DFT results

At the DFT (PBEsol) level, IrRh2Al3 in P4/mmm, tetragonal shows a bulk modulus of 224 GPa.
According to PET-MAD-S 1.6+D3(BJ) (machine-learned potential), Cs2PtH2 in I4/mmm, tetragonal has a bulk modulus of 17 GPa.
According to SevenNet-0 (machine-learned potential), ZnInAsSe in R3m, rhombohedral has a bulk modulus of 46 GPa.
At the SevenNet-l3i5 (machine-learned potential) level, Pd5Sn in Cmmm, orthorhombic shows a bulk modulus of 146 GPa.
According to PET-OMAD-S+D3(BJ) (machine-learned potential), LuHBr2 in P63/mmc has a bulk modulus of 36 GPa.
According to PET-OMat-S+D3(BJ) (machine-learned potential), Cu4SnGeS6 in P1 (1 + 1 superlattice) has a bulk modulus of 78 GPa.
At the MACE-MPA-0 (machine-learned potential) level, MgTaAu2 in P4/mmm, tetragonal shows a bulk modulus of 123 GPa.
According to MACE-MPA-0 (machine-learned potential), SrPbH2O2ClBr in P3m1 (1 + 1 superlattice) has a bulk modulus of 37 GPa.